DFT results

formula & space group & case & functional & remark & result \\
\hline
cubic perovskite strontium nickelate & - & - & r2SCAN & doubtful & DOS near EF (about ±0.4 eV) 0.717 states/eV per atom; maximum local spin moment 0.739 Bohr magnetons; spin polarisation in the vicinity of the Fermi level -28.95 % \\
cubic La6Al2O & Fm-3m, No. 225 & neutral interstitial lanthanum, supercell of 36 atoms & HSE06 & - & DOS near EF (about ±0.4 eV) 0.771 states/eV per atom \\
tetragonal Ba2CuO4(001) slab & I4/mmm, No. 139 & 19.1 Å thick layer & rev-vdW-DF2 & - & E_vac − EF 3.42 eV \\
orthorhombic MnFe2Ni3(010) slab & Amm2, No. 38 & 5.2 Å thick layer & HSE06 & - & E_vac − EF 4.22 eV \\